[r²SCAN+D3(BJ)] KSbO3 in R-3, (10-11) surface, 9.1 Å film (remark: doubtful: it includes the strain energy of another functional's geometry): surface energy = 0.89 J/m2
[SevenNet-l3i5+D3(BJ) (machine-learned potential)] orthorhombic magnesium zinc oxide MgZnO₂ in Cmmm, #65: volume = 12.6 Å³/atom
[GGA-PBE] tetragonal lithium manganese arsenate in I4̄, #82, (100) surface plane, 7.5 Å thin film: ionization energy = 6.02 eV
[GGA-PBEsol] hexagonal titanium niobium aluminum carbide TiNbAlC in P6̄m2, #187, Cd atom occupying an Al lattice site (CdAl) (next to 6 Al and 6 Nb), sublattice concentration 1/8: substitution energy = 1.05 eV
[GGA-PBEsol] Al2InGaTe3Se in Immm: density of states within about 0.4 eV of the Fermi level = 0.375 states/eV per atom
[GGA-PBE] monoclinic Pb₂SnMg₃S₃Se₃ in Cm, #8: energy of formation = -0.86 eV/atom
[HSE03] AlGaB4N6 in Pm, Zn substituting for B (site 1 of 4), 1 in 8: theoretical widest gap near the Fermi level = 2.991 eV, theoretical gap between filled and empty levels = 0.095 eV, net spin moment of the cell = 0.998 μB, largest spin moment on one atom = 0.314 μB
[rev-vdW-DF2] Sn4C3Ge in R3m, neutral C interstitial, 32-atom cell, from the pure elements (remark: doubtful: it includes the strain energy of another functional's geometry): defect formation energy = 1.30 eV
[EAM (force field)] tetragonal Fe-Co compound Fe₄Co in I4/mmm, #139, (001) surface plane, 21.1 Å thin film: surface energy = 1.66 J/m2
[rev-vdW-DF2] hexagonal boron nitride in P6̄m2, #187, two-dimensional (2D) nanosheet, 3-layer: cleavage energy = 0.38 J/m2
[PBE0] tetragonal tungsten molybdenum oxide WMoO₆ in P4mm, #99, vanadium atom occupying a Mo lattice site, sublattice concentration 1/4 (remark: doubtful: the k-mesh, or the interpolation on it, may be too coarse): net spin moment of the cell = 0.500 μB, largest spin moment on one atom = 0.128 μB
[GGA-PBE] Hf₃S₅Te, two-dimensional (2D) nanosheet: electron affinity = 4.92 eV
[AM05] ZrO2 in P42/nmc, Y substituting for Zr, 1 in 8: substitution energy = 2.18 eV
[GGA-PBEsol] cubic palladium diselenide in Pa3̄, #205, neutral Se-site vacancy (VSe), Pd-rich limit, 24-atom supercell: defect formation energy = 0.72 eV
[HSE] trigonal hafnium titanium sulfide HfTiS₄ in P3̄m1, #164, As atom occupying a S lattice site (AsS) (next to 3 Ti), sublattice concentration 1/16 (remark: doubtful: the step to a band edge, which was taken from another method's bands, may not hold here): theoretical gap between filled and empty levels = 0.000 eV
[MS2] Au in Fm-3m, (111) surface, 4.7 Å film: surface energy = 1.02 J/m2; vs experimental value: Au (fcc, Fm-3m): mean surface energy = 1.4 J/m²
[PET-OMat-S (machine-learned potential)] cubic In₄Sb₃As in P4̄3m, #215: volume = 34.8 Å³/atom
[GGA-PBE] titanium disilicide, (100) thin film, ≈7-Å-thick layer: density of states within about 0.2 eV of the Fermi level = 0.629 states/eV per atom
[r²SCAN+D3(BJ)] trigonal WSeTe in P3̄m1, #164, two-dimensional (2D) nanosheet, 4-layer: theoretical smallest direct gap = 1.405 eV
[DFT-LDA] cubic nickel disilicide in Fm3̄m, #225, Fe atom occupying a Ni lattice site (FeNi), sublattice concentration 1/16 (remark: doubtful: it includes the strain energy of another functional's geometry): substitution energy = -0.84 eV
[GGA-PBE] BaCaTi2O6 in P4mm, neutral Ti vacancy (5-fold site), 30-atom cell, from the pure elements: defect formation energy = 13.70 eV
[PBE+D3(BJ)] trigonal WSSe in P3̄m1, #164, two-dimensional (2D) nanosheet, 4-layer: electron affinity = 4.31 eV
[PW91] beta-MoB in Cmcm, (001) surface, 4.6 Å film: density of states within about 0.2 eV of the Fermi level = 0.802 states/eV per atom
[GGA-PBEsol] monoclinic TiZrHfSiO₈ in P2, #3 (remark: doubtful): hole mass (harmonic mean over directions) = 2.885 m_e